Crystal, Symmetry, Case, Method, Result
tetragonal K2MgH4, I4/mmm, "(100) face, 10.0 Å slab", HSE06, electron affinity 0.84 eV
orthorhombic MgZnS2, Pnma, "(001) face, 20.6 Å slab", HISS, computed bandgap energy 3.80 eV
tetragonal Fe3Pt2Pd3, P-4m2, -, GGA-PBEsol, unit cell dimension a 3.791 Å; lattice constant c 7.629 Å
monoclinic Cu4Cd2Si2Te3Se5, Cm, -, GGA-PBEsol, cell volume per atom 24.2 Å^3/atom